Calculated properties

compound	space group	theory	ΔHf [eV atom⁻¹]	measured
AlN	P63/mmc	rev-vdW-DF2	-1.00	AlN (P63mc): formation enthalpy -318 kJ/mol, or -1.648 eV/atom (298.15 K)